First-principles data

amorphous SiO2 with 4.1 OH per nm², reaction O-H* + Hf(OtBu)4 → O-Hf(OtBu)3* + tBuOH (Hf(OtBu)4 = tetrakis(tert-butoxo)hafnium) at a full inhibitor layer of butylphosphonic acid (bound by BuPO3H2 + OH* → PC4H10O3* + H2O; 3.4 per nm²), less one molecule per cell,, 1.45 nm² cell, gas at 10 Pa by transition-state theory on rev-vdW-DF2//r2SCAN+rVV10 (remark: not checked against measurements; from a constrained structure, not a true saddle; one patch of a glass that a learned potential made; the separated products may be too high; the slab has a lower form; with estimated vibrations) => log10 of the net rate per site in s⁻¹ at 150 °C, ignoring competing reactions -23.8, log10 of the net rate per site in s⁻¹ at 250 °C, ignoring competing reactions -20.9, log10 of the net rate per site in s⁻¹ at 350 °C, ignoring competing reactions -18.8